HISS run on InSiO3 (P-31m), (11-20) surface, 7.1 Å film finished: calculated E_gap = 4.42 eV
LDA run on Sc2ZrIn (I4/mmm), (100) surface, 10.9 Å film finished: mean density of states in a window of roughly ±0.2 eV centred on EF = 1.647 states/eV per atom
PBEsol run on monoclinic HgCu2GeS3Te (No. 8) finished: frequency of the lowest Γ-point optical mode (negative values denote imaginary frequencies) = 36.65 cm⁻¹
r2SCAN+rVV10 run on monoclinic Cd4MgS3Se2 (No. 8), substitutional lead impurity at the cadmium site (site 4 of 4), 1 in 16 finished: substitutional energy = 0.98 eV
PBEsol run on rhombohedral DyRbO2 (No. 166) finished: mean density of states in a window of roughly ±0.2 eV centred on EF = 1.261 states/eV per atom, average Fermi velocity = 0.465 10⁵ m/s, spin polarization P close to the Fermi level = -100 %, largest atomic spin magnetic moment = 4.827 Bohr magnetons
HSE06+D3 run on orthorhombic TeO2 (No. 26) finished: lowest photon energy hν with α ≥ 10 μm⁻¹ = 4.985 eV, R(589 nm) = 12.13 %, RI at 589 nm = 2.069, extinction coefficient k at 589 nm = 0.000, RI at 193 nm = 2.554, extinction coefficient k at 193 nm = 1.113 [experiment: TeO2 (P41212): refractive index = 2.35]
SevenNet-l3i5 (machine-learned potential) run on δ-SnAu (No. 194), substitutional magnesium impurity at the tin site, 1 in 16 finished: substitutional energy = -0.72 eV
r²SCAN run on cubic Au(11-20) (No. 225), 10.3 Å film finished: mean density of states in a window of roughly ±0.2 eV centred on EF = 0.293 states/eV per atom
SCAN+rVV10 run on monoclinic In3NAsSb (No. 8) finished: mean density of states in a window of roughly ±0.4 eV centred on EF = 0.174 states/eV per atom
PBEsol run on AcCN2F (P21/m), (010) surface, 6.2 Å film finished: conduction band minimum below the vacuum level = 1.47 eV
LDA run on orthorhombic Al4Cu2NiIr (No. 35) finished: mean density of states in a window of roughly ±0.4 eV centred on EF = 0.282 states/eV per atom
LDA run on rhombohedral Sn3AgAu3(10-11) (No. 148), 12.9 Å film finished: mean density of states in a window of roughly ±0.2 eV centred on EF = 0.423 states/eV per atom
HSE12s run on tetragonal Co2CaBP(100) (No. 107), 3.6 Å film finished: workfunction = 3.15 eV
LDA run on orthorhombic Cd3S2Se(010) (No. 43), 18.8 Å film finished: ionization potential = 5.91 eV
PET-OMat-S (machine-learned potential) run on hexagonal AlCuCe (No. 189) finished: formation enthalpy = -0.32 eV atom⁻¹
PBEsol run on Pd6NiIn5 (Immm) finished: formation enthalpy = -0.44 eV atom⁻¹